Calculated properties

| Formula | Symmetry | Case | Method | Remark | Result |
|---|---|---|---|---|---|
| unsupported (101) nanosheet comprising 6 cationic layers of t-ZrO<sub>2</sub> (P42/nmc) | - | indexed on a 3.6 × 3.6 × 5.2 Å cell, bare, doped with 1 Sn for Zr per 45 Å² cell, dopants in the outermost cation layer | r²SCAN+rVV10 | not checked against measurements | mean change on doping in the bond vectors of cation layer 1, counted from the face near the dopants 0.18 Å; mean change on doping in the bond vectors of cation layer 2, counted from the face near the dopants 0.09 Å; mean change on doping in the bond vectors of cation layer 3, counted from the face near the dopants 0.03 Å; mean change on doping in the bond vectors of cation layer 4, counted from the face near the dopants 0.01 Å; mean change on doping in the bond vectors of cation layer 5, counted from the face near the dopants 0.01 Å; mean change on doping in the bond vectors of cation layer 6, counted from the face near the dopants 0.04 Å |
| reaction 1/2 [RhCl(CO)2]2(g) + 1/4 Si2H6(g) → Rh(s) + 1/2 SiCl2(g) + 2 CO(g) + 3/4 H2(g) | - | - | RPBE//rev-vdW-DF2 | this method missed its lab check, putting depositions too far uphill | Gibbs free energy of reaction at 200 °C and 1 bar partial pressure of each gas -0.16 eV |
| anatase O<sub>2</sub>Ti | I4<sub>1</sub>/amd, No. 141 | N interstitial migration, path: the lowest for long-range travel within one plane, charge -1 | DFT (r2SCAN) | not checked against measurements | E<sub>m</sub> 2.04 eV; migration volume (positive if pressure raises the barrier) -0.4 Å³; rate of change of the diffusion barrier with equibiaxial tensile strain in the (001) plane 23 meV/%; minimum strain derivative of the migration barrier over orientations, uniaxial stress along [100] (tensile strain positive) -21 meV/%; largest (most positive) strain coefficient of the migration energy among orientations, under uniaxial tension along [100] 39 meV/% |
| hydroxylated wurtzite ZnO(0001) (5.6 bridging OH nm⁻²) | - | reaction OH* + HCOOH → O2CH* + H2O (surface group's replacement), 1.08 nm² cell | rev-vdW-DF2//r²SCAN+rVV10 | not checked against measurements; the polar slab has an unscreened field; the product isn't quite the equation's | reaction energy ΔE, separated reactants → separated products -0.88 eV; product-complex energy relative to the separated reactants (products adsorbed, not yet desorbed) -1.94 eV; E<sub>des</sub> (product) 1.06 eV |
| isolated slab with 6 metal-atom layers built from bulk P21/c ZrO<sub>2</sub> in the (-111) orientation | - | bare, doped with 1 La for Zr and 1 F for O per 44 Å² cell, dopants in the second cation layer | PBEsol on r²SCAN+rVV10 geometries | not checked against measurements | E<sub>sol</sub>, La from hexagonal La<sub>2</sub>O<sub>3</sub> and HF, monoclinic ZrO<sub>2</sub> and H<sub>2</sub>O given off -0.070 eV per La; doping-induced change in the vacuum level difference (dopant-side surface minus opposite surface) 0.46 eV |
| amorphous gallium-zinc oxide (1:1 Ga:Zn) | - | O atom (neighbours Ga at 1.83 Å (which has 4 O), Ga at 1.87 Å (4 O), Zn at 1.93 Å (3 O); 2.88 Å from the defect) at an O vacancy holding two H (charge 0; as two H on metals; the missing O was bonded to 2 Ga and 1 Zn; nearest metals Ga at 1.8 Å, Ga at 2.1 Å, Zn at 2.1 Å, Ga at 3.5 Å and Zn at 3.7 Å) | HSE06 ΔSCF on r²SCAN geometries | not checked against measurements; a learned potential made the glass | O 1s binding energy relative to the average for oxygen in the defect-free film 0.47 eV |
| amorphous In-Ga-Zn oxide (In:Ga:Zn = 1:1:4) | - | O atom (bonded to 3 In and 1 Zn at 2.05 to 2.27 Å), defect-free, quenched sample 6 | r²SCAN with semicore states | such values missed their lab check; a learned potential made the glass | electric quadrupole coupling constant C_Q of the O-17 nucleus 1.93 MHz |
| gaseous WOBr4 | - | name: tetrabromooxotungsten | binary-encounter-Bethe (BEB) theory on G0W0 levels//ωB97X-D3(BJ) | not checked against measurements | total electron-impact ionization cross section Q<sub>ion</sub>(10 eV) 0.0144 Å²; total electron-impact ionization cross section Q<sub>ion</sub>(12 eV) 1.10 Å²; total electron-impact ionization cross section Q<sub>ion</sub>(15 eV) 4.57 Å²; total electron-impact ionization cross section Q<sub>ion</sub>(20 eV) 10.4 Å²; total electron-impact ionization cross section Q<sub>ion</sub>(30 eV) 17.4 Å²; total electron-impact ionization cross section Q<sub>ion</sub>(50 eV) 22.3 Å² |
| CCCH2CH2CO adsorbed on Ir(100) | - | - | rev-vdW-DF2 | - | d(C_ads–Ir_surf), shortest 2.01 Å; d(O_ads–Ir_surf), shortest 2.13 Å; longest C–C bond in the adsorbed species 1.54 Å; C–O bond length in the adsorbate 1.40 Å |
| Ag | Fm-3m | Cu on Ag's site at the 1/2⟨110⟩ edge dislocation, Burgers vector 1/2⟨110⟩, line along ⟨112⟩, glide plane (111), one defect per 9.9 Å of line | DFT-PBEsol | the same calculation in r2SCAN missed its lab check | binding energy to the dislocation (positive = attractive) 0.16 eV |
| transition state of the gas-phase reaction Ru(EtCp)(dmpd) + Si(NH2)4 → Ru(EtCp)(NH2) + Si(NH2)3(CH(C(CH2)(CH3))2) | - | singlet path, step 1 of 2; second reactant: a molecular model of an amino group; surface modeled: silicon nitride; dmpd: 2,4-dimethylpentadienyl | ωB97X-D3(BJ) | another of the model's groups binds in the highest saddle, which may lie too low | Ru–C separation for the bond that undergoes scission in the reaction 2.42 Å; Ru-C Mayer bond order (bond broken by the reaction) 0.37; Si–N separation for the bond that undergoes scission in the reaction 1.76 Å; Si-N Mayer bond order (bond broken by the reaction) 1.02; Ru-N internuclear distance for the bond formed in going from reactants to products 2.17 Å; Mayer bond order of the new Ru–N bond made by the reaction 0.43 |
| the aqueous cleavage of the Ge-Ge bond of GeH2(GeH3)-GeH3 (a cluster model of germanium) by OH⁻ | - | 2 further explicit waters, etchant at 1 mol/L, direct path with no adduct | ωB97M-V/C-PCM//B3LYP-D4 | this method missed its lab check; the change with temperature is unreliable; ωB97M-V's barriers for Ge and SiGe are far above those from measured etch rates | log₁₀(k<sub>TST</sub>/s⁻¹) per bond (80 °C, [etchant] = 1 M) -0.3 |
| CHCC* → CCC* + H* on the Si-terminated Mo<sub>5</sub>Si<sub>3</sub>(110) surface | - | - | rev-vdW-DF2 | not checked against measurements | reaction energy E<sub>rxn</sub>, non-interacting separate adsorbates -0.10 eV |
| solid Zr2(C8H13O3)2(OiPr)6 (C8H13O3 has SMILES CC([O-])=CC(=O)OC(C)(C)C) | - | molecular crystal, space group P-1, 2 formula units per primitive cell | r²SCAN+rVV10//rev-vdW-DF2 | the same calculation in rev-vdW-DF2 missed its lab check on differences between like compounds; melting and decomposition are ignored; a very soft mode may overstate the entropy and pressure | log10 of the 125 °C saturation vapor pressure in Pa -2.1; log10 of the 175 °C saturation vapor pressure in Pa 0.7 |
| a Si dangling bond (backed by three O) near the interface of SiO2 on Si0.5Ge0.5(001) strained to Si | - | 3.6 Å into the amorphous SiO2 from interface 2, total charge 0, reaction: Si• + NH3 → Si-NH2 + H | DFT (r2SCAN) | one path at one site in one model; the bonds that change differ from those named; an end point may not be fully relaxed; more than one step, with one saddle converged; not checked against measurements | E<sub>TS</sub> − E(DB⁰) − E(NH<sub>3</sub>, gas) -0.09 eV |
| β-Ga<sub>2</sub>O<sub>3</sub> | C2/m, No. 12 | pair made of a substitutional Be impurity at the Ga site and Li in an interstitial position, charge 0, at a 4-fold site of Ga, Cs symmetry, local vibrational mode: the highest of 2 | RPBE at r²SCAN's lattice | its lab check passed, but had no case like this | harmonic frequency 993 cm-1 |